Simulation summary

With PET-OMat-S (machine-learned potential), we obtain for GaInBN3 in P3m1, No. 156 an atomic volume of 11 A^3/atom.
Calculations on ZrSnS4 in P3m1 with GW (G0W0@PBE) yield a computed bandgap of 1.9 eV.
With r2SCAN meta-GGA, we obtain for ordered AgZn0.5Hg0.5AsS3 in P1, No. 1 (remark: doubtful) a hole effective mass mh* harmonically averaged over directions of 1.268 m0.
With PBE+D3, we obtain for Bi4PO4I in C2/m, No. 12 (remark: without LO-TO splitting) a highest optical phonon frequency at Γ of 457 1/cm.